Calculated properties

At the derived from the RPA on formation and cohesion (on r2SCAN's orbitals) level, pyrite-type SiP$_{2}$ shows an energy of formation of the compound per atom of phosphorus at the RPA level of -0.24 eV. At the derived from the RPA on formation and cohesion (on r2SCAN's orbitals) level, skutterudite CoP$_{3}$ shows an energy of formation of the compound per atom of phosphorus at the RPA level of -0.64 eV.